First-principles data

formula	symmetry	functional	calculated G₀W₀ quasiparticle gap (excitonic effects neglected) [eV]
monoclinic (Se₄)(SO₃F)₂	C2/m, monoclinic	G0W0 from r²SCAN, before the exciton	2.59
triclinic GeSe₂S₈O₁₈F₆	P1̄, triclinic	G0W0 from r²SCAN, before the exciton	4.70
MgZnAl2Sb2Te2	P21	G0W0 from r²SCAN, before the exciton	2.48
tetragonal Rb₃Au₂Br	I4/mmm, tetragonal	G0W0 from r²SCAN, before the exciton	4.86
Ga2AlP3	P63mc	G0W0 from r²SCAN, before the exciton	2.66
TeSeO4	Pmc21	G0W0 from r²SCAN, before the exciton	4.66
rhombohedral LaAuO₂	R3̄m, rhombohedral	G0W0 from r²SCAN, before the exciton	4.06
B-type Lu₂O₃	-	G0W0 from r²SCAN, before the exciton	6.34
monoclinic As₄S₅	P2₁/m, monoclinic	G0W0 from r²SCAN, before the exciton	2.73
GeSiB5	C2	G0W0 from r²SCAN, before the exciton	2.09
zinc-blende GaN	-	G0W0 from r²SCAN, before the exciton	3.32
monoclinic PdRe₂O₈	C2/c, monoclinic	G0W0 from r²SCAN, before the exciton	3.28
LaGaN2	P3121	G0W0 from r²SCAN, before the exciton	3.86
triclinic C₁₁H₁₀BN₂F₃	P1, triclinic	G0W0 from r²SCAN, before the exciton	3.96
tetragonal K₂MgH₄	I4/mmm, tetragonal	G0W0 from r²SCAN, before the exciton	6.06
monoclinic K₂Hf₃O₆(O₂)	C2/m, monoclinic	G0W0 from r²SCAN, before the exciton	4.66
cubic Lu₃YO₆	Ia3̄, cubic	G0W0 from r²SCAN, before the exciton	6.05
Be6SiO8	Cmc21	G0W0 from r²SCAN, before the exciton	10.33
rhombohedral MgHgS₂	R3̄m, rhombohedral	G0W0 from r²SCAN, before the exciton	3.11
monoclinic HfO₂	C2/m, monoclinic	G0W0 from r²SCAN, before the exciton	6.48
zircon-type YAsO4	I41/amd	G0W0 from r²SCAN, before the exciton	7.19
orthorhombic Rb₄Au₃Br	Cmcm, orthorhombic	G0W0 from r²SCAN, before the exciton	1.33